At the optB88-vdW//rev-vdW-DF2 level, the decomposition of CH₂NH₂* to CH₂* + NH₂* on the Si-terminated (101̄1) facet of hexagonal-phase MoSi₂ (remark: not checked against measurements; the surface itself rearranges) shows a surface reaction energy ΔE, each adsorbate in its own cell of -1.14 eV.

According to PBE0-D3(BJ)//ωB97X-D3(BJ), the pre-reaction complex of the gas-phase insertion Al(CH₃)₂Cl + SiH₂ → Al(SiH₂CH₃)(CH₃)Cl (spin singlet) (remark: not checked against measurements) has a relative enthalpy ΔH at 298 K (isolated reactants taken as zero) of -133.6 kJ/mol.

At the r2SCAN level, β-Ga₂O₃ (space group C2/m) doped with 1.6×10²¹ cm⁻³ Hf (4.17% substitution on the Ga sublattice) (periodic supercell, dopant charge state q = 0, site next to 6 O, undoped r2SCAN cell parameters, site point group m, SOC not included) (remark: the same calculation in HSE06 missed its lab check) shows a calculated shift in bandgap energy from the undoped to the doped crystal (host-like band edges) of 0.111 eV.

According to r2SCAN+rVV10//rev-vdW-DF2, adsorbed SiCl₃CH₃ on Co/Si-terminated CoSi(100) (remark: the same calculation in rev-vdW-DF2 missed its lab check; an adsorbed state has a lower form, perhaps behind a barrier; the slab's lower magnetic state isn't used) has a chemisorption or physisorption energy (negative if bound) of -0.80 eV and a formation energy referenced to gas-phase CH₄, SiH₄, HCl and H₂ of -3.29 eV.

At the HSE06 on r2SCAN geometries level, an In atom (bonded to 5 O at 2.00 to 2.48 Å) in amorphous InGaZnO4 (cooled at 270 K/ps) (defect-free, quenched sample 6) (remark: such values missed their lab check, which had only other elements; a learned potential made the glass) shows a ¹¹⁵In quadrupole coupling C_Q (eQV_zz/h) of 386 MHz.

According to HSE06, O on C's site next to a vacancy of Si in 4H-SiC (P63mc) (4H polytype, charge +1, spin 3/2, on the hexagonal site of C and the quasi-cubic site of Si, about Cs symmetry, nucleus: C with 4 Si at 1.88 to 1.90 Å, 2.9 Å from the atom with the most spin, mean of 3 alike) (remark: a state with opposed spins is lower; not HSE06's ground state) has a ¹³C isotropic hyperfine parameter a_iso of 7.12 MHz, an anisotropic ¹³C HFC A_aniso (A∥ = A_iso + 2A_aniso) of 1.71 MHz, a net unpaired spin inside the atomic Voronoi polyhedron of 0.046 electrons, a local s-channel spin population (PAW-sphere projection) of 0.004 electrons and a p-orbital spin population in the atom's PAW sphere of 0.025 electrons.

According to transition-state theory on rev-vdW-DF2//r2SCAN+rVV10, the reaction Ru(cymene)(chd) → C16H21Ru* + H* (by C-H scission; Ru(cymene)(chd) = (1,3-cyclohexadiene)(p-cymene)ruthenium) on clean C54-TiSi₂(001) (1.57 nm² supercell, gas pressure 10 Pa) (remark: this method missed its lab check on sticking probabilities; a higher saddle may lie on the way; the slab has a lower form) has a log10(k_rev/s⁻¹) at 250 °C of 8.0 and a log10 of the probability of reaction per gas-surface collision at 250 °C of 0.0.

At the ωB97M-V//r2SCAN+rVV10 level, hydroxylated wurtzite ZnO(0001) (5.6 bridging OH per nm²) with adsorbed N₂O (molecular adsorption, coverage 0.92 nm⁻²) (remark: not checked against measurements; the slab has an unscreened polarization field) shows an E_slab+ads − E_slab − E_ads,free of -0.34 eV.

At the r2SCAN+rVV10 level, the (010) 180° DW in polar Pca21-phase Hf₀.₇₅₀Zr₀.₂₅₀O₂ (tetragonal mode unchanged in sign across the wall, no offset between polar layers, one random occupation of a 216-site cell) shows an a-axis length of the single-domain crystal of 5.241 angstrom, a lattice constant b (of a single domain) of 5.028 Å and a lattice parameter c of a single domain of 5.053 angstrom.

According to rev-vdW-DF2//r2SCAN+rVV10, the reaction Mo(CO)6 → Mo(CO)5* + CO on NH₂/NH-terminated amorphous Si₃N₄ (4.3 NH₂/nm², 4.3 NH/nm²) (lateral cell area: 1.16 nm²) (remark: not checked against measurements; its edge-sharing tetrahedra may be unusually reactive; one patch of a glass that a learned potential made; the slab has a lower form) has a ΔEr for forming the adsorbed products from the non-interacting reactants of -0.25 eV, an overall energy change of reaction from isolated reactants to isolated products of 0.04 eV and a reaction energy for desorption of the gaseous product of 0.29 eV.

At the r2SCAN level, a vacancy of O next to interstitial H in beta-Ga2O3 (C2/m) (on the O site with 3 Ga neighbours at a mean 1.91 Å, net spin 1 μB at charge +2 and 0 μB at charge +1, in a metastable form at charge +1) (remark: one charge is never the lowest (negative U); the pair isn't bound at some charges; such values missed their lab check) shows an emission FWHM at 0 K for electron capture in charge state +2 of 0.46 eV.

According to LDA, a rutile TiO₂ supercell (8 formula units) with 1 Al substituting for Ti and 1 F for O (lowest-energy configuration found, (001) film under -2% biaxial strain, space group Cm, ideal rutile axes with a ≤ b, single domain at 0 K and constant strain) (remark: the same calculation in r2SCAN+rVV10 missed its lab check; undoped rutile TiO2 comes out much too soft) has a lowest principal static dielectric constant of 63.6, a middle eigenvalue of the static dielectric tensor of 87.1 and an ε_static (largest eigenvalue) of 103.

According to PBEsol, perovskite SrTiO3 with 2 Nd for Sr and 1 Sr vacancy in 4 formula units (lowest arrangement found, stress-free, space group Cm) (remark: not checked against measurements) has a minimum Γ-point optical phonon wavenumber (19-atom cell, without LO/TO splitting) of 49 cm^-1 and a highest long-wavelength optical phonon frequency (19-atom cell, no longitudinal-transverse splitting) of 825 cm^-1.

At the r2SCAN on r2SCAN+rVV10 geometries level, the (010) 180° DW in polar Pca21-phase Hf₀.₉₂₉Y₀.₀₃₆Nb₀.₀₃₆O₂ (tetragonal mode changing sign across the wall, no offset between polar layers, locally Pbca, one random occupation of a 168-site cell) (remark: not checked against measurements; its three steps pass no Nb) shows a mean barrier for the wall to move one step, held flat (with oxygen crossing the cation plane) of 300 mJ/m².

According to r2SCAN+rVV10, the etch step (*Si)(*SiH)2SiH + H2(g) → (*Si)(*SiH)SiH2 + *SiH2 (H2 breaking the Si-Si chain bond) on (110) surface of silicon with every outermost atom terminated by a single hydrogen atom (periodic slab with a lateral area of 1.25 nm²) (remark: its k-points omit Γ, so the gap may be too wide) has a highest occupied level of the slab relative to the vacuum level before reaction of -5.31 eV and a position of the slab's lowest empty level prior to reaction, with the vacuum level set to zero of -3.23 eV.

At the PBEsol (partly with r2SCAN force constants) + T-matrix and Boltzmann transport level, Sn on the B site in c-BN (charge +1, defect conc. 1E20 cm-3, w/o free-carrier scattering) (remark: the same calculation in r2SCAN missed its lab check on dopants that give free carriers; the defect's scattering is probably a little low; from a small supercell, whose images affect the defect strongly) shows a mean phonon-defect scattering rate τ⁻¹ at a frequency of 3 THz of 4.1 ns⁻¹, a mean phonon-defect scattering rate τ⁻¹ at a frequency of 4 THz of 34 ns⁻¹, a mean phonon-defect scattering rate τ⁻¹ at a frequency of 6 THz of 550 ns⁻¹, a mean phonon-defect scattering rate τ⁻¹ at a frequency of 8 THz of 88 ns⁻¹, a mean phonon-defect scattering rate τ⁻¹ at a frequency of 12 THz of 72 ns⁻¹ and a mean phonon-defect scattering rate τ⁻¹ at a frequency of 16 THz of 100 ns⁻¹.

At the RPBE + dilute-defect thermodynamics level, an Al-on-Lu antisite in cubic Al₂Lu (Fd3̄m) (remark: not checked against measurements) shows an effective energy of formation of the defect at low temperature, stoichiometric crystal of 1.47 eV.

According to HSE06, the W interstitial in zinc-blende Ge₀.₅Si₀.₅ (ordered host, defect in charge state 0) (remark: from a small supercell, whose images affect the defect strongly) has a diagonal element of the isotropic on-site force-constant matrix of W of 16.5 eV/Å².

According to B2GP-PLYP-D3(BJ)//ωB97X-D3(BJ), the gas-phase ion-pair dissociation e⁻ + SiHClI₂ → SiClI₂⁺ + H⁻ + e⁻ (remark: not checked against measurements) has a 0 K thermochemical limit for the reaction of 10.36 eV.

According to HISS + transition-state theory with a kT/h prefactor, an O vacancy near the interface of amorphous Al2O3 on amorphous InGaZn4O7 (2.6 Å into the amorphous InGaZn4O7 from interface 2, total charge +2, reaction: H in the O vacancy + H on a nearby anion → the vacancy + H2) (remark: one path at one site in one model; the reactants have a lower arrangement; not checked against measurements) has a log10 of the ZPE-corrected forward rate constant in s⁻¹ at 125 °C of 8.5 and a log10 of the ZPE-corrected forward rate constant in s⁻¹ at 400 °C of 10.5.

According to rev-vdW-DF2, the reaction Al(CH3CH(CH2)CH3)3* → Al(CH3CH(CH2)CH3)2* + CH3CH(CH2)CH3* on Al-terminated θ-CuAl2(001) precovered with 21.9 Cu per nm² (simulation cell of 1.83 nm² in the surface plane) (remark: the layer has a lower arrangement that the search missed; the layer is metastable) has a TS Al···C distance (bond cleavage) of 3.28 angstrom, a magnitude of the imaginary vibrational wavenumber at the saddle point, slab kept rigid of 56 cm^-1, a q_ads(TS), net Bader charge of 0.24 e and a ZPVE correction to the forward barrier height of -0.02 eV.

At the r2SCAN+rVV10 level, AlN:Zn,Ta (8.33 and 4.17 cat%, respectively), layered hexagonal structure with the layers fixed flat (fully relaxed Al₄₂Zn₄Ta₂N₄₈ supercell, one special quasi-random structure) (remark: the same calculation in HSE06 missed its lab check) shows a calculated band gap (counting any defect levels) of 2.12 eV.

According to r2SCAN+rVV10, tricarbonyl(trimethylenemethane)ruthenium adsorbed on a full inhibitor layer of (dimethylamino)trimethylsilane (bound by SiMe3(NMe2) + H* → SiC3H9* + C2H7N; 3.0 per nm²) on hydroxylated m-ZrO₂(1̄11) surface (4.5 bridging OH/nm²) (lateral cell area: 1.33 nm²) (remark: not checked against measurements) has an energy change on adsorption of the intact molecule (negative if bound) of -0.46 eV.

At the rev-vdW-DF2 level, C₂H₂ adsorbed on the W(110) surface shows an adsorption-induced change in zero-point energy of 0.07 eV, a sum of net atomic Bader charges over the adsorbate of -1.25 e, a ΔWF on adsorption, 1.14 nm² per adsorbate of -0.32 eV and a top harmonic vibrational frequency of the adsorbed species of 2953 cm^-1.

At the HSE06//r2SCAN+rVV10 level, initially bare bixbyite In2O3(111), after adsorbing 13.5 H per nm² (1.78 nm² cell) (remark: a rebuilt layer, which a real surface needn't reach; electrons probably enter the slab's conduction band, so it's sensitive to the cell and method; its electronic state is in doubt) shows a ΔE_vac vs. the unmodified surface (referenced to the potential deep in the slab) of -0.63 eV.

At the PBE0-D3(BJ)//ωB97X-D3(BJ) level, the gas-phase dissociation InF2(NH2) → InF(NH2) + F (remark: not checked against measurements) shows a bond cleavage energy at 0 K of 4.45 eV.

At the RPBE level, interstitial H in the Σ5 (210)[001] symmetric tilt GB of CaF2-structured NiSi₂ (solute concentration at the boundary of 1 atom/1.30 nm²) (remark: not checked against measurements; the cut leaves faces that lie above the crystal's plain ones) shows a Rice-Wang strengthening energy per solute atom (positive = strengthening, negative = embrittling), solute in its most stable site on either fracture surface of -0.86 eV.

At the r2SCAN-D4//ωB97X-D3(BJ) level, the gas-phase dissociative electron attachment e⁻ + Ni(CO)2(PMe3) → Ni(CO)2⁻ + PMe3 (remark: not checked against measurements; the double hybrid and the other functionals disagree) shows a 0 K thermochemical limit for the reaction of 0.99 eV.

According to PBE0-D3(BJ)/SMD//B3LYP-D4, the aqueous cleavage of the Ga-O bond of Ga(OH)2(H2O)-OSn(OH)3 (a cluster model of an oxide of In, Ga, Zn or Sn, such as IGZO or ITO) by water (3 further explicit waters, in pure water, hydrolysis) (remark: this method missed its lab check; includes the metal's uptake of water; the metal may hold too few waters; forms with a further bridge, which can be much lower, were left out) has a Gibbs free energy of the reactant complex relative to the separated reactants at 25 °C of -36.9 kJ/mol, a Gibbs energy of activation Δ‡G from separated reactants (gallium–oxygen bond cleavage, T = 25 °C) of -11.1 kJ/mol and a Gibbs free energy of the product complex relative to the separated reactants at 25 °C of -39.5 kJ/mol.

According to optB88-vdW//r2SCAN+rVV10, the reaction Ru(EtCp)2 → C14H17Ru* + H* (by C-H scission, on the surface's metal atoms; Ru(EtCp)2 = bis(ethylcyclopentadienyl)ruthenium) at a full inhibitor layer of thiophene (bound by thiophene → C4H3S* + ½ H2; 3.9 per nm²), less one molecule per cell, on TiN(100) (clean surface) (lateral cell area: 1.78 nm²) (remark: not checked against measurements; from a constrained structure, not a true saddle) has a transition-state energy referenced to the reactants at infinite separation of -0.07 eV, a barrier height measured from the adsorbed state of 1.28 eV and a transition-state destabilization by the inhibitor (positive if raised), inhibited minus uninhibited surface at their respective best sites of -0.28 eV.

At the DD-RSH-CAM level, F on the O site in monoclinic WO₃ (P2₁/c) (Wyckoff position 4e, coordinated by 2 W at 1.91 Å on average) (remark: a further charge may be stable; this method missed its lab check) shows a max. stable charge state q of 1 e and a minimum stable charge q_min of 0.00 e.

At the RPBE + Boltzmann transport level, tetragonal YCo₂Si₂ (I4/mmm) (remark: the same calculation in r2SCAN missed its lab check) shows an EMFP at 295 K, ∥ a (ρλ product / phonon-limited resistivity) of 8.81 nm, an electron mean free path in the c direction at 295 K, as the ρλ product over the electron-phonon resistivity of 10.7 nm, an a-axis electron mean free path at 295 K (current-weighted average) of 10.1 nm and a current-weighted average electronic mean free path in the c direction at 295 K of 11.4 nm.